Computed values

Cl-passivated Ge(111), reaction H2(g) + Cl* → H* + HCl(g) (exchange with a surface group; the two bonds swap partners) at a surface Ge atom, 1.25 nm² supercell
functional: r²SCAN+rVV10
d(H–Ge) at the TS (bond formed): 1.78 Å
d(H–Cl) at the TS (bond formed): 1.61 Å
R(H-H) in the transition-state geometry, bond broken: 0.96 Å
R(Ge-Cl) in the transition-state geometry, bond broken: 2.65 Å
lower bound on the imaginary mode frequency at the first-order saddle point: 1068 1/cm